First-principles data

AuPO4 (space group C2/c) by r2SCAN → G 19 GPa, elastic modulus (E) 47 GPa
TmPdP (space group Pnma) by r2SCAN+rVV10 → G 73 GPa, elastic modulus (E) 185 GPa
Ca2La2MgTi3O12 (space group P1) by r2SCAN → G 92 GPa, elastic modulus (E) 231 GPa
BaPdCuAl5 (space group Imm2) by r2SCAN → G 54 GPa, elastic modulus (E) 131 GPa